DFT results

Task: estimate the DFT (LDA) result for ordered CuGa₀.₅Al₀.₅O₂ (space group No. 12).
Answer: mean electron effective mass 0.53 electron masses

Task: estimate the r²SCAN+rVV10 result for YSc2N3 (space group P-3m1).
Answer: mean electron effective mass 0.22 electron masses

Q: What does DFT-PBE give for t-ZrO₂?
A: The mean electron effective mass is 0.82 electron masses.

Q: What does DFT-r2SCAN give for InZnAlO₄ (space group No. 160) (lattice parameters set to ScZnInO₄ values)?
A: The mean electron effective mass is 0.25 electron masses.

Task: estimate the DFT-PBEsol result for AgSbF₄ (space group No. 65).
Answer: mean electron effective mass 0.80 electron masses

Task: estimate the mBJ result for Zn₃CaO₄ (space group No. 38) (ε_biax = +2% in the (010) plane, all other strains zero).
Answer: mean electron effective mass 0.40 electron masses

Task: estimate the DFT-PBE result for ordered Cd₀.₅Zn₀.₅Te (space group No. 156) ((0001) biaxial strain, ε = +1.5%).
Answer: mean electron effective mass 0.06 electron masses

Task: estimate the rev-vdW-DF2 result for ZnSnSSe (space group No. 187).
Answer: mean electron effective mass 0.22 electron masses

Q: What does DFT-PBEsol give for BaPO3 (space group P21/c) (-1.5% uniaxial strain along [100]) (remark: doubtful)?
A: The mean electron effective mass is 1.67 electron masses.

Q: What does DFT-PBE give for cubic double perovskite BiBa₂SbO₆ ((001) biaxial strain, ε = -1.2%)?
A: The mean electron effective mass is 0.32 electron masses.

Task: estimate the DFT-r2SCAN result for ordered Ge₀.₇Si₀.₃ (space group No. 160).
Answer: mean electron effective mass 0.23 electron masses

Q: What does DFT-PBE give for Ge3Si3N8 (space group R-3m) (+1.5% biaxial strain in the (0001) plane, other dimensions held)?
A: The mean electron effective mass is 0.33 electron masses.

Q: What does DFT-PBEsol give for SnTiO₄ (space group No. 30)?
A: The mean electron effective mass is 1.00 electron masses.

Q: What does DFT-PBE give for ordered GeHf₀.₅Ti₀.₅O₃ (space group No. 25)?
A: The mean electron effective mass is 0.46 electron masses.

Q: What does GFN1-xTB (tight binding) give for WSSe (space group No. 156) (uniaxial strain ε = +1.5% along [11-20])?
A: The mean electron effective mass is 0.56 electron masses.

Q: What does LDA (VWN) give for ordered GaSe₀.₅S₀.₅ (space group No. 160) (+3.38% shear, axes [1-100] and [0001])?
A: The mean electron effective mass is 0.13 electron masses.

Q: What does DFT-PBE give for GeF₂ (space group No. 19)?
A: The mean electron effective mass is 1.18 electron masses.

Task: estimate the DFT (LDA) result for BiNbLi₂O₆ (space group No. 146) (uniaxial strain ε = -1% along [0001]).
Answer: mean electron effective mass 0.61 electron masses

Task: estimate the DFT-PBEsol result for CdSrAsI (space group No. 25).
Answer: mean electron effective mass 0.20 electron masses

Q: What does WC give for Nb₂O₅ (space group No. 55) (remark: doubtful)?
A: The mean electron effective mass is 0.97 electron masses.
Experimentally, Nb2O5 (phase not stated) has an electron mass of 3 m_e (density-of-states).

Q: What does PBE+D3(BJ) give for AgKN₂O₄ (space group No. 8) (remark: doubtful)?
A: The mean electron effective mass is 5.71 electron masses.

Q: What does PBE+D3(BJ) give for ordered Ga₀.₂₅Al₀.₇₅N (space group No. 6) (uniaxial strain ε = -3% along [100])?
A: The mean electron effective mass is 0.28 electron masses.

Q: What does PBE+D3(BJ) give for Rb₂SeCl₃I₃ (space group No. 160)?
A: The mean electron effective mass is 0.41 electron masses.

Task: estimate the r²SCAN+D3(BJ) result for LaYO3 (space group P-3m1).
Answer: mean electron effective mass 1.03 electron masses